Simulation summary

Compound & Space group & Functional & Result \\
\hline
Ge2PdY & Immm & r2SCAN & worst-axis resistivity scaling figure of merit ρ_0 × λ 39.5 ×10⁻¹⁶ Ω m² \\
MnRhVSe4 & P1 & r2SCAN & largest sphere-integrated spin magnetic moment 4.19 Bohr magnetons \\
C9H20Br5N & I-4 & r2SCAN+rVV10 & effective mass of conduction electrons within the a–b plane 1.1 m_e; m_e*[001] 0.74 m_e \\
Mg2N3V & C2/c & r2SCAN & shortest V–N bond length 1.78 Å; shortest Mg–N bond length 2.09 Å \\